{"compound": "CaGaN", "space_group": "P4/nmm", "method": "phonons alone in r²SCAN, at 300 K", "electron mean free path λ at 300 K (r2SCAN) [nm]": 17.8}
{"compound": "Be2BaAs2", "space_group": "I4/mmm", "method": "r²SCAN+rVV10", "formation enthalpy [eV atom⁻¹]": -0.8}